First-principles data

Crystal, Space group, System, Method, Remark, Result, observed
MgCoF5, C2/c, "neutral Co vacancy, 28-atom cell", r2SCAN0, not the ground state; doubtful, theoretical widest gap near the Fermi level 1.001 eV, -
RbLi2YCl6, R-3, -, TASK, -, theoretical widest gap near the Fermi level 6.939 eV; theoretical gap between filled and empty levels 6.939 eV, -
BeCN2, I-42d, -, DFT-HSE06, -, theoretical widest gap near the Fermi level 5.887 eV; theoretical gap between filled and empty levels 5.887 eV, -
bromellite (beryllium oxide), -, -, TPSS, -, theoretical widest gap near the Fermi level 7.853 eV; theoretical gap between filled and empty levels 7.853 eV, band gap 10.59 eV (wurtzite)
Pb2CdSeTe2, "P3m1, trigonal", "P_Te (next to 6 Pb), 1 out of 8", DFT-HSE06, -, theoretical widest gap near the Fermi level 0.511 eV; theoretical gap between filled and empty levels 0.000 eV, -
AlSCl, "P21/m, monoclinic", "Hg_Al, 1 out of 8", B3LYP, -, theoretical widest gap near the Fermi level 3.079 eV; theoretical gap between filled and empty levels 1.281 eV; net spin moment of the cell 1 μB; largest spin moment on one atom 0.461 μB, -
BaRh4O8, "R-3m, rhombohedral", -, M08-HX, -, theoretical widest gap near the Fermi level 3.426 eV, -
gamma-lithium thiophosphate, -, "Br_S (site 2 of 3), 1 out of 16", DFT-HSE06, -, theoretical widest gap near the Fermi level 1.631 eV; theoretical gap between filled and empty levels 1.631 eV; net spin moment of the cell 1 μB; largest spin moment on one atom 0.278 μB, -